DFT results

6H-SiC in P6₃mc, hexagonal, starting from P63mc structure 2 by LDA => ΔE (vs. P3m1 phase) -548.7 meV atom⁻¹
Zn₂SSe in R3m, rhombohedral by PBEsol => ΔE (vs. P3m1 phase) -3.30 meV atom⁻¹
wurtzite SiGe by PBEsol (remark: doubtful: it includes the strain energy of another functional's geometry) => ΔE (vs. P3m1 phase) 11.84 meV atom⁻¹